Computed values

crystal; symmetry; case; method; result
Sc2Ba2O5; Cm; N_{O} defect (4-fold site), 1 in every 20 substituted; HISS; "theoretical widest DOS gap near the Fermi level E_F 3.470 eV; theoretical gap between the highest occupied and lowest unoccupied levels 3.470 eV; net spin magnetization integrated over the cell 1 Bohr magnetons; largest on-site spin moment 0.737 Bohr magnetons"
SrLa2; P-3m1; (10-11) surface, 18.6 Å film; DFT (r2SCAN); surface formation energy 0.60 J/m2